Simulation summary

* (110) orthorhombic red copper oxide surface in #63, t_film = 13.1 Å: HSE12s electron affinity 4.40 eV [lab value: Cu2O (cuprite, Pn-3m): electron affinity 3.3 eV (approximate)]